DFT results

DFT-PBEsol gives cubic HfPtSi (space group F-43m, #216) a lowest optical phonon at the zone centre (negative if imaginary) of 183.8 cm⁻¹.